hydroxylated bixbyite Y2O3(111), with 3.1 bridging OH per nm², surface Y atom (bonded to 6 O, and to S of the adsorbate; 1.5 Å below the adsorbate-free surface's top heavy atom) beside reacted EtSH (split into C2H5S (on Y) and H (on O)), coverage 0.52 per nm² | r2SCAN ΔSCF on r2SCAN+rVV10 geometries (remark: its lab check passed, but had no case like this; its calibration, in a metal, may not carry over; other products may be lower; less sure for a transition metal in a compound) | E_B(Y 3d5/2) (adsorbate-free surface E_vac = 0, calibrated to one experimental line) 160.55 eV